DFT results

At the TASK level, a neutral Al vacancy (next to 4 P) in Al3B2P3As2 (space group R3m) (70-atom cell) (remark: doubtful: the moment doesn't fit the electron count, so bands are partly filled on this k-mesh) shows a total spin moment per cell of 0.542 μ_B and a maximum site-projected spin moment of 0.068 μ_B. According to PBEsol, a neutral vacant Ga site (VGa) (site 2 of 3) in Cu6Ga6Y (space group C2/m) (26 atoms per supercell) has an electronic density of states near the Fermi level (within about 0.4 eV) of 0.331 states/eV per atom. At the HSE06 level, Cl substituting for S (next to 1 Sn and 2 Ti) in a sheet of Hf2Ti2SnS10 (1 in 30) shows a work function Φ of 5.42 eV. According to r2SCAN, a NbRu5Si4(1 1 0) slab (space group P4/mmm) (6.2 Å thick) has a surface energy per unit area of 2.07 J/m2. At the r2SCAN level, fluorite O2U (remark: doubtful) shows an electronic density of states near the Fermi level (within about 0.4 eV) of 1.366 states/eV per atom and a spin polarisation near the Fermi level of 99.49 %. At the N12-SX level, Ir2S3 (space group Pbcn) shows a theoretical minimum direct band gap of 1.975 eV. According to LDA, a neutral vacant Al site (VAl) (site 1 of 2) in Al3As7Ga4 (space group C2) (28 atoms per supercell) (remark: doubtful: the moment doesn't fit the electron count, so bands are partly filled on this k-mesh) has a total spin moment per cell of 0.513 μ_B and a maximum site-projected spin moment of 0.110 μ_B. At the PBEsol level, Al4NP3 (space group Pm-3m) shows a volume of 14.3 Å3/atom. At the PET-OMat-S+D3(BJ) (machine-learned potential) level, a BaCl4Zn(0 0 1) slab (space group Pbcn) (3.4 Å thick) shows a surface energy per unit area of 0.29 J/m2. According to r2SCAN, Pb2SeSnTe2 (space group P3m1) has a theoretical largest gap near EF of 0.670 eV and a theoretical energy separation between the highest filled and lowest empty states of 0.670 eV. According to HSE06, N-site S (SN) (site 2 of 2) in 413 MAX phase AlN3Ti4 (with 4.17% sulfur) (remark: doubtful) has a total spin moment per cell of 0.500 μ_B and a maximum site-projected spin moment of 0.101 μ_B. At the r2SCAN level, a neutral vacant Pt site (VPt) (site 2 of 2) in Ge4NiPt4Ru (space group Amm2) (30-atom supercell, referenced to the pure elements) shows a formation energy E_f of 1.23 eV. According to PBEsol, Nb3Co3GeSi2 (space group P-6) (remark: doubtful: the average over energy may be far from the value at the Fermi level itself, and can even change the other way) has an electronic density of states near the Fermi level (within about 0.4 eV) of 0.864 states/eV per atom and a spin polarisation near the Fermi level of -3.55 %. At the PBEsol level, a neutral vacant In site (VIn) (site 2 of 3) in AuIn3Sr2 (space group Cm) (24 atoms per supercell) shows an electronic density of states near the Fermi level (within about 0.4 eV) of 0.543 states/eV per atom. According to B3PW91, a neutral Nb vacancy (site 2 of 2) in MgZrNb2O8 (space group P2) (48-atom cell) (remark: doubtful) has a theoretical largest gap near EF of 2.421 eV, a theoretical energy separation between the highest filled and lowest empty states of 2.421 eV, a total spin moment per cell of 3 μ_B and a maximum site-projected spin moment of 1.146 μ_B. According to optB88-vdW, S substituting for O in Ti2OF5 (space group Imm2) (1 in 4) has an electronic density of states near the Fermi level (within about 0.4 eV) of 0.434 states/eV per atom, a spin polarisation near the Fermi level of 59.93 %, a total spin moment per cell of 3.973 μ_B and a maximum site-projected spin moment of 0.517 μ_B. At the SOGGA level, a thin (11-20)-oriented layer of As2BeK2Rb2 (approximately 8 Å thick, indexed in the ordered unit cell, with Mg on the outermost Be sites) shows an ionization potential of 2.89 eV. At the PBEsol level, Pd-site Ag (AgPd) (6-fold site) in AlLuPd (space group P31m) (substitution level 1/9) shows an electronic density of states near the Fermi level (within about 0.4 eV) of 0.591 states/eV per atom. According to PBEsol, IrTa3 (space group Pm-3n) has a volume of 16.7 Å3/atom. According to r2SCAN+D3(BJ), an AuMgSb(1 1 0) slab (space group F-43m) (9.1 Å thick) has a work function Φ of 4.01 eV. According to LDA, Al-site Ge (GeAl) (next to 6 Al, 4 Ni and 4 Ru) in Al3NiRhRu (space group P4mm) (substitution level 1/12) (remark: doubtful: it includes the strain energy of another functional's geometry) has a substitution energy E_sub of 0.79 eV. At the r2SCAN+SOC level, AlSn11Zr20 (space group Amm2) shows an electronic density of states near the Fermi level (within about 0.4 eV) of 0.573 states/eV per atom. According to WC, a neutral vacant Sr site (VSr) in BaO9Sr2Ti3 (space group P4/mmm) (30-atom supercell, referenced to the pure elements) (remark: doubtful: it includes the strain energy of another functional's geometry) has a formation energy E_f of 9.51 eV. According to r2SCAN, a neutral Cs vacancy in Cs2TlTiCl6 (space group R-3) (30-atom cell, from the pure elements) (remark: doubtful: the run may have ended in a false, metastable or unconverged electronic or spin state) has a formation energy E_f of 3.55 eV. According to r2SCAN, Y6P5Bi (space group C2/m) has a mean P–neighbor distance (6 nearest neighbors) of 2.871 angstrom. At the r2SCAN level, AuCu2Ag (space group P4/mmm) shows an electronic density of states near the Fermi level (within about 0.4 eV) of 0.274 states/eV per atom. At the HSEsol level, a Li2O3Pb(0 1 0) slab (space group C2/c) (4.6 Å thick) shows a theoretical minimum direct band gap of 2.799 eV. At the HSE06 level, the (11-20) surface of Ba2NiZn (space group R3m) (6.5 Å film) shows a work function Φ of 2.48 eV. At the HSE06 level, a Br2F3Tl5(0 1 0) slab (space group C2/m) (4.3 Å thick) shows a theoretical minimum direct band gap of 4.261 eV. At the PBEsol level, Al2GaIn2N7Sc2 (space group Cm) shows a volume of 10.6 Å3/atom. According to LDA, an O4Pt3(1 1 1) slab (space group Pm-3n) (6.4 Å thick) has an electronic density of states near the Fermi level (within about 0.2 eV) of 0.861 states/eV per atom. At the HSE06 level, AgLaOSe (space group P4/nmm) shows a heat of formation of -2.15 eV per atom.